DFT results

Task: estimate the r2SCAN+D3(BJ) result for a neutral Mg vacancy (site 4 of 4) in Mg7In4Sn [P-3m1] (48-atom cell, from the pure elements) (remark: doubtful).
Answer: formation energy 0.97 eV

Q: What does r²SCAN give for tetragonal Ga$_2$Se$_2$Te [I4$_1$md, no. 109]?
A: The elastic constant C44 is 19.59 GPa, the Poisson's ratio (Hill average) is 0.213, the longitudinal speed of sound in a polycrystal is 3.223 km/s, the transverse speed of sound in a polycrystal is 1.947 km/s and the elastic Debye temperature is 208.3 K.